Simulation summary

Al3GaP2As2 in Amm2, -0.8% uniaxial strain along [100] by r2SCAN+D3(BJ) → static relative permittivity 10
In2AlN2As in P3m1, No. 156 by r²SCAN → lowest zone-center optical phonon frequency (negative if imaginary) 26.01 cm⁻¹
TiCo4Ga in F-43m, No. 216, at the lattice parameters of LuCo4Ga by SevenNet-0 (machine-learned potential) → lowest zone-center optical phonon frequency (negative if imaginary) 32.19 cm⁻¹
Sc3ZrCu2 in P4/mmm, No. 123 by GGA-PBEsol (remark: without LO-TO splitting) → top zone-centre optical mode 219 cm⁻¹
NiCuIn4 in I422, No. 97 by HSE (remark: doubtful) → density of states within about 0.2 eV of the Fermi energy 0.347 states/eV per atom
CaC2-type barium dioxide, (110) in-plane biaxial strain of -4.5% by HSE → calculated lowest direct bandgap 3.723 eV, E(ε) − E(0) 39.25 meV/atom, mean in-plane stress (negative in compression) -9.292 GPa
Heusler MnCo2Ti, at the lattice parameters of MnCo2Sn by PET-OMat-S (machine-learned potential) (remark: without LO-TO splitting) → top zone-centre optical mode 226 cm⁻¹
HfSn3Zr4P2 in Fmmm, No. 69 by r²SCAN → formation energy per atom 0.2 eV/atom